{"formula": "gas-phase reaction MoCp(allyl)(CO)2 + NH3 → MoCp(NH2)(CO)2 + propene", "xc": "transition-state theory on ωB97M-V//PBE0-D3(BJ)", "remark": "not checked against measurements; the barrier from the reactants' complex may be much higher", "decadic logarithm of the rate per molecule (s⁻¹) at T = 200 °C with 100 Pa of the co-reactant": -11.9, "decadic logarithm of the rate per molecule (s⁻¹) at T = 300 °C with 100 Pa of the co-reactant": -9.4, "decadic logarithm of the rate per molecule (s⁻¹) at T = 400 °C with 100 Pa of the co-reactant": -7.6}
{"formula": "gas-phase reaction SeCl2 + NH3 → SeCl(NH2) + HCl", "xc": "transition-state theory on PBE0-D3(BJ)", "remark": "not checked against measurements; the saddle lies below the separated products; the barrier from the reactants' complex may be much higher", "decadic logarithm of the rate per molecule (s⁻¹) at T = 200 °C with 100 Pa of the co-reactant": 2.2, "decadic logarithm of the rate per molecule (s⁻¹) at T = 300 °C with 100 Pa of the co-reactant": 2.2, "decadic logarithm of the rate per molecule (s⁻¹) at T = 400 °C with 100 Pa of the co-reactant": 2.2}
{"formula": "gas-phase reaction Rh(acac)3 + NH3 → Rh(NH2)(acac)2 + Hacac", "case": "acac: acetylacetonato", "xc": "transition-state theory on PBE0-D3(BJ)", "remark": "not checked against measurements; the saddle lies below the separated products; a lower saddle may have been missed; the barrier from the reactants' complex may be much higher", "decadic logarithm of the rate per molecule (s⁻¹) at T = 200 °C with 100 Pa of the co-reactant": -8.7, "decadic logarithm of the rate per molecule (s⁻¹) at T = 300 °C with 100 Pa of the co-reactant": -6.6, "decadic logarithm of the rate per molecule (s⁻¹) at T = 400 °C with 100 Pa of the co-reactant": -5.1}
{"formula": "gas-phase reaction IrBr3 + NH3 → IrBr2(NH2) + HBr", "xc": "transition-state theory on ωB97M(2)//PBE0-D3(BJ)", "remark": "not checked against measurements; a ground state's spin is unsure; the products need a change of spin; the barrier from the reactants' complex may be much higher", "decadic logarithm of the rate per molecule (s⁻¹) at T = 200 °C with 100 Pa of the co-reactant": 0.0, "decadic logarithm of the rate per molecule (s⁻¹) at T = 300 °C with 100 Pa of the co-reactant": 0.5, "decadic logarithm of the rate per molecule (s⁻¹) at T = 400 °C with 100 Pa of the co-reactant": 0.9}
{"formula": "gas-phase reaction MoCpMe(CO)3 + NH3 → MoMe(NH2)(CO)3 + CpH", "xc": "transition-state theory on r²SCAN-D4//PBE0-D3(BJ)", "remark": "not checked against measurements; the barrier from the reactants' complex may be much higher", "decadic logarithm of the rate per molecule (s⁻¹) at T = 200 °C with 100 Pa of the co-reactant": -18.0, "decadic logarithm of the rate per molecule (s⁻¹) at T = 300 °C with 100 Pa of the co-reactant": -14.3, "decadic logarithm of the rate per molecule (s⁻¹) at T = 400 °C with 100 Pa of the co-reactant": -11.8}
{"formula": "gas-phase reaction ZrCp2Cl2 + HF → ZrCpFCl2 + CpH", "xc": "transition-state theory on r²SCAN-D4//PBE0-D3(BJ)", "remark": "not checked against measurements; the barrier from the reactants' complex may be much higher", "decadic logarithm of the rate per molecule (s⁻¹) at T = 200 °C with 100 Pa of the co-reactant": -4.6, "decadic logarithm of the rate per molecule (s⁻¹) at T = 300 °C with 100 Pa of the co-reactant": -3.3, "decadic logarithm of the rate per molecule (s⁻¹) at T = 400 °C with 100 Pa of the co-reactant": -2.5}
{"formula": "gas-phase reaction Cu(thd)2 + H2 → CuH(thd) + Hthd", "case": "thd: 2,2,6,6-tetramethyl-3,5-heptanedionato", "xc": "transition-state theory on ωB97M(2)//PBE0-D3(BJ)", "remark": "not checked against measurements; the saddle lies below the separated products; oxidative addition wasn't searched", "decadic logarithm of the rate per molecule (s⁻¹) at T = 200 °C with 100 Pa of the co-reactant": -10.2, "decadic logarithm of the rate per molecule (s⁻¹) at T = 300 °C with 100 Pa of the co-reactant": -7.7, "decadic logarithm of the rate per molecule (s⁻¹) at T = 400 °C with 100 Pa of the co-reactant": -5.9}
{"formula": "the gas-phase reaction ZnH2 + H2S → ZnH(SH) + H2", "xc": "transition-state theory on PBE0-D3(BJ)", "remark": "not checked against measurements; the barrier from the reactants' complex may be much higher", "decadic logarithm of the rate per molecule (s⁻¹) at T = 200 °C with 100 Pa of the co-reactant": -0.9, "decadic logarithm of the rate per molecule (s⁻¹) at T = 300 °C with 100 Pa of the co-reactant": 0.0, "decadic logarithm of the rate per molecule (s⁻¹) at T = 400 °C with 100 Pa of the co-reactant": 0.7}
{"formula": "gas-phase reaction NiBr2 + NH3 → NiBr(NH2) + HBr", "xc": "transition-state theory on ωB97M-V//PBE0-D3(BJ)", "remark": "not checked against measurements; the saddle lies below the separated products; the barrier from the reactants' complex may be much higher", "decadic logarithm of the rate per molecule (s⁻¹) at T = 200 °C with 100 Pa of the co-reactant": -6.1, "decadic logarithm of the rate per molecule (s⁻¹) at T = 300 °C with 100 Pa of the co-reactant": -4.3, "decadic logarithm of the rate per molecule (s⁻¹) at T = 400 °C with 100 Pa of the co-reactant": -3.0}
{"formula": "gas-phase reaction SbH3 + NH3 → SbH2(NH2) + H2", "xc": "transition-state theory on CCSD(T)//PBE0-D3(BJ)", "remark": "not checked against measurements; the barrier from the reactants' complex may be much higher", "decadic logarithm of the rate per molecule (s⁻¹) at T = 200 °C with 100 Pa of the co-reactant": -18.1, "decadic logarithm of the rate per molecule (s⁻¹) at T = 300 °C with 100 Pa of the co-reactant": -14.3, "decadic logarithm of the rate per molecule (s⁻¹) at T = 400 °C with 100 Pa of the co-reactant": -11.6}
{"formula": "gas-phase reaction Si2Cl6 + H2O → Si(SiCl3)Cl2(OH) + HCl", "xc": "transition-state theory on ωB97M-V//PBE0-D3(BJ)", "remark": "not checked against measurements; the barrier from the reactants' complex may be much higher", "decadic logarithm of the rate per molecule (s⁻¹) at T = 200 °C with 100 Pa of the co-reactant": -4.4, "decadic logarithm of the rate per molecule (s⁻¹) at T = 300 °C with 100 Pa of the co-reactant": -3.2, "decadic logarithm of the rate per molecule (s⁻¹) at T = 400 °C with 100 Pa of the co-reactant": -2.3}
{"formula": "gas-phase reaction MoO2F2 + H2 → MoO2HF + HF", "xc": "transition-state theory on PBE0-D3(BJ)", "remark": "not checked against measurements", "decadic logarithm of the rate per molecule (s⁻¹) at T = 200 °C with 100 Pa of the co-reactant": -12.6, "decadic logarithm of the rate per molecule (s⁻¹) at T = 300 °C with 100 Pa of the co-reactant": -9.7, "decadic logarithm of the rate per molecule (s⁻¹) at T = 400 °C with 100 Pa of the co-reactant": -7.7}
{"formula": "gas-phase reaction SiBr4 + NH3 → SiBr3(NH2) + HBr", "xc": "transition-state theory on ωB97M(2)//PBE0-D3(BJ)", "remark": "not checked against measurements; the barrier from the reactants' complex may be much higher", "decadic logarithm of the rate per molecule (s⁻¹) at T = 200 °C with 100 Pa of the co-reactant": -4.0, "decadic logarithm of the rate per molecule (s⁻¹) at T = 300 °C with 100 Pa of the co-reactant": -2.8, "decadic logarithm of the rate per molecule (s⁻¹) at T = 400 °C with 100 Pa of the co-reactant": -2.0}
{"formula": "gas-phase reaction Pt(acac)2 + HF → PtF(acac) + Hacac", "case": "acac: acetylacetonato", "xc": "transition-state theory on r²SCAN-D4//PBE0-D3(BJ)", "remark": "not checked against measurements; the saddle lies below the separated products; a lower saddle may have been missed; the barrier from the reactants' complex may be much higher", "decadic logarithm of the rate per molecule (s⁻¹) at T = 200 °C with 100 Pa of the co-reactant": -10.2, "decadic logarithm of the rate per molecule (s⁻¹) at T = 300 °C with 100 Pa of the co-reactant": -6.5, "decadic logarithm of the rate per molecule (s⁻¹) at T = 400 °C with 100 Pa of the co-reactant": -4.0}
{"formula": "gas-phase reaction Ge(NMe2)4 + H2O → Ge(NMe2)3(OH) + HNMe2", "xc": "transition-state theory on CCSD(T)//PBE0-D3(BJ)", "remark": "not checked against measurements; the barrier from the reactants' complex may be much higher", "decadic logarithm of the rate per molecule (s⁻¹) at T = 200 °C with 100 Pa of the co-reactant": -6.2, "decadic logarithm of the rate per molecule (s⁻¹) at T = 300 °C with 100 Pa of the co-reactant": -4.6, "decadic logarithm of the rate per molecule (s⁻¹) at T = 400 °C with 100 Pa of the co-reactant": -3.5}
{"formula": "gas-phase reaction RuCp2 + HF → RuCpF + CpH", "xc": "transition-state theory on PBE0-D3(BJ)", "remark": "not checked against measurements; the saddle lies below the separated products; the barrier from the reactants' complex may be much higher", "decadic logarithm of the rate per molecule (s⁻¹) at T = 200 °C with 100 Pa of the co-reactant": -18.1, "decadic logarithm of the rate per molecule (s⁻¹) at T = 300 °C with 100 Pa of the co-reactant": -13.2, "decadic logarithm of the rate per molecule (s⁻¹) at T = 400 °C with 100 Pa of the co-reactant": -9.8}